Task: estimate the DFT (PBEsol) result for the (110) surface of MnFe (#221) (5.9 Å thick film).
Answer: mean distance to the nearest neighbour 2.359 Å, distance between the film's outermost nuclei 3.840 Å and shortest distance between two atoms 2.351 Å

Q: What does r2SCAN meta-GGA give for the (11-20) surface of MoRu (#187) (5.5 Å thick film)?
A: The mean distance to the nearest neighbour is 2.569 Å, the distance between the film's outermost nuclei is 3.765 Å and the shortest distance between two atoms is 2.558 Å.